First-principles data

BaAuTeF [#129] by HSE06 + SOC => thermopower of the undoped material at 600 K assuming DOS-proportional scattering -674 μV K⁻¹
LaIrCuSi2 [I-4m2], 193Ir Mössbauer spectrum by r2SCAN => Ir quadrupole splitting -2.67 mm/s, EFG tensor eigenvalue V_zz for Ir -17.3 ×10²¹ V/m², asymmetry parameter of the electric field gradient at Ir 0.00
Y2ScAu [#44] by r2SCAN => modulus of the gold nuclear quadrupole coupling e²Qq/h 204 MHz, highest nuclear quadrupole resonance frequency of gold 104 MHz
C8H7CuO2S [#7], holes by r2SCAN + SOC => peak thermoelectric power factor per relaxation time at 300 K 4.0 ×10¹⁰ W/(m K² s), peak thermoelectric power factor per relaxation time at 600 K 7.6 ×10¹⁰ W/(m K² s), peak thermoelectric power factor per relaxation time at 900 K 11 ×10¹⁰ W/(m K² s)
KLiLaTe4 [#129] by r2SCAN+rVV10 => daylight transmittance of a 10 nm film 73 %
P21 HfZrO4(10-2) [ferroelectric hafnia (210)] on Cmc21 Bi2SiO5(100) by r2SCAN+rVV10 with HSE06 band edges (remark: this method missed its lab check) => conduction band offset ΔE_c (positive if lower in Bi2SiO5) 1.84 eV
CdTe [#216], diffusion of interstitial La, zinc-blende, charge state +3 by HSE06 => E_m (3D) 0.65 eV
ε-Ag2V4O11 [C2/m] by r2SCAN => root-mean-square displacement of Ag along one axis at 298 K 0.124 angstrom, root-mean-square displacement of V along one axis at 298 K 0.079 angstrom, root-mean-square displacement of O along one axis at 298 K 0.100 angstrom
Hf2TiAuC [#123], 197Au Mössbauer spectrum by r2SCAN => Au quadrupole splitting -0.50 mm/s, EFG tensor eigenvalue V_zz for Au -4.69 ×10²¹ V/m², asymmetry parameter of the electric field gradient at Au 0.00
Cu10Sn3 [#176] by r2SCAN => width of the hyperbolic region 0.00 eV
Ba3Pt7B2 [#166] by r2SCAN => EFG tensor eigenvalue V_zz for B -0.09 ×10²¹ V/m², modulus of the boron nuclear quadrupole coupling e²Qq/h 0.085 MHz, highest nuclear quadrupole resonance frequency of boron 0.042 MHz
Cs2LaPu3O12 [#12] by r2SCAN => magnetization M 0.00 μ_B/atom
CrO2F2 [#14], holes by HSE06 + SOC (remark: The holes are so heavy that they may hop rather than move in bands, which the calculation assumes) => peak thermoelectric power factor per relaxation time at 300 K 7.4 ×10¹⁰ W/(m K² s)
tetragonal CaO2(001) on a monoclinic LuTaO4(11-1) substrate by r2SCAN+rVV10 with HSE06 band edges (remark: this method missed its lab check) => conduction band offset ΔE_c (positive if lower in LuTaO4) -0.35 eV
Ti2Mn2Ir2AlSi [#115] by r2SCAN => EFG tensor eigenvalue V_zz for Ir 7.15 ×10²¹ V/m², asymmetry parameter of the electric field gradient at Ir 0.24
benitoite-type TlGe3TaO9, calculated at 300 K by r2SCAN => percentage contribution of four-phonon processes to the scattering of heat-carrying phonons 11, percentage of κ_lat carried by phonon coherences 39